DFT results

formula & symmetry & system & theory & result \\
\hline
ordered TaW2.5Mo0.5 & Pbam & neutral tungsten vacancy defect (Vac_W) (site 2 of 3), calculated in a cell of 32 atoms & hybrid DFT (HSE06) & DOS within ~0.4 eV of EF 0.424 states/eV per atom \\
Zr4Ru7Si6 & Im-3m & neutral Ru vacancy (12-fold site), 34-atom cell & r2SCAN+D3(BJ) & DOS within ~0.4 eV of EF 0.558 states/eV per atom \\
Zr3Se2Te4 & P-3m1 & tin on the zirconium site (Sn_Zr) (next to 6 Te), 1/12 substitution & r2SCAN+D3(BJ) & DOS within ~0.4 eV of EF 0.257 states/eV per atom \\
A15 Nb3Au & - & zirconium on the niobium site (Zr_Nb), 1/24 substitution & DFT (r2SCAN) & DOS within ~0.4 eV of EF 1.113 states/eV per atom \\
Mg2AgGa8 & Cmmm & Al substituting for Ga (site 3 of 3), 1 in 24 & SOGGA & DOS within ~0.4 eV of EF 0.357 states/eV per atom \\
RuNi3Si4 & R3 & neutral antisite nickel on the silicon sublattice (Ni_Si) (next to 5 Ni, 2 Ru and 6 Si), calculated in a cell of 32 atoms & DFT (r2SCAN) & DOS within ~0.4 eV of EF 0.301 states/eV per atom \\
Nb14PtSn & Cmmm & zirconium on the niobium site (Zr_Nb) (site 6 of 6), with 3.57% zirconium & r2SCAN+rVV10 & DOS within ~0.4 eV of EF 0.965 states/eV per atom \\
SrNi4O8 & R-3m & - & DFT-PBEsol & DOS within ~0.4 eV of EF 0.645 states/eV per atom; spin polarisation in the vicinity of the Fermi level 45.57 %; maximum site-projected spin moment 0.990 Bohr magnetons \\
Sc5Co2Au & Fmmm & - & GAM & DOS within ~0.4 eV of EF 1.162 states/eV per atom \\
TiVAl2 & I4/mmm & neutral antisite titanium on the vanadium sublattice (Ti_V), calculated in a cell of 36 atoms & hybrid DFT (HSE06) & DOS within ~0.4 eV of EF 0.453 states/eV per atom \\
CoNi6Cu & P4/mmm & zinc on the nickel site (Zn_Ni) (next to 4 Co and 8 Ni), 1/24 substitution & r2SCAN+rVV10 & DOS within ~0.4 eV of EF 0.974 states/eV per atom; spin polarisation in the vicinity of the Fermi level -68.83 %; net spin magnetisation per cell 22.36 Bohr magnetons; maximum site-projected spin moment 2.062 Bohr magnetons \\
LaAu2ZnGa & F222 & - & hybrid DFT (HSE06) & DOS within ~0.4 eV of EF 0.514 states/eV per atom \\
L12 TiPt3 & Pm-3m & gold on the titanium site (Au_Ti), with 25% gold & TM & DOS within ~0.4 eV of EF 0.595 states/eV per atom \\
LaZnC & C2/m & - & SCAN+rVV10 & DOS within ~0.4 eV of EF 0.650 states/eV per atom \\
Ti2Ru3Ga & P4/mmm & neutral titanium vacancy defect (Vac_Ti), calculated in a cell of 24 atoms & DFT-PBEsol & DOS within ~0.4 eV of EF 0.675 states/eV per atom \\
La2Ni3AuAs4 & P-4m2 & neutral Ni-on-La antisite, 30-atom cell & DFT-PBEsol & DOS within ~0.4 eV of EF 0.473 states/eV per atom \\
Cr4GeSe8 & F-43m & neutral antisite selenium on the chromium sublattice (Se_Cr), calculated in a cell of 26 atoms & DFT-PBEsol & DOS within ~0.4 eV of EF 0.295 states/eV per atom; spin polarisation in the vicinity of the Fermi level 46.68 %; net spin magnetisation per cell 19.66 Bohr magnetons; maximum site-projected spin moment 2.750 Bohr magnetons \\
PtCuAl6 & Pmmm & - & optB88-vdW & DOS within ~0.4 eV of EF 0.354 states/eV per atom \\
Pt5Al3 & Pbam & cobalt on the platinum site (Co_Pt) (next to 5 Al and 7 Pt), 1/20 substitution & hybrid DFT (HSE06) & DOS within ~0.4 eV of EF 0.214 states/eV per atom \\
ordered Nb3Sn0.5Ge0.5C & Amm2 & - & DFT-PBEsol & DOS within ~0.4 eV of EF 0.505 states/eV per atom; energy relative to the composition-weighted average of Nb3SnC and Nb3GeC in their Cmcm forms 9.663 meV per atom \\
BaSrCa2Pt & P2/m & zirconium on the calcium site (Zr_Ca), 1/12 substitution & vdW-DF-C09 & DOS within ~0.4 eV of EF 0.801 states/eV per atom \\
Hf3GaN2 & P6_3/mmc & - & DFT-PBEsol & DOS within ~0.4 eV of EF 0.376 states/eV per atom \\
Mn2IrCo2PtGa2 & P-4m2 & - & r2SCAN+rVV10 & DOS within ~0.4 eV of EF 0.433 states/eV per atom; spin polarisation in the vicinity of the Fermi level 23.17 %; maximum site-projected spin moment 3.510 Bohr magnetons \\
ordered In0.6Al0.4As & C2/m & - & r2SCAN+D4 & DOS within ~0.4 eV of EF 0.434 states/eV per atom \\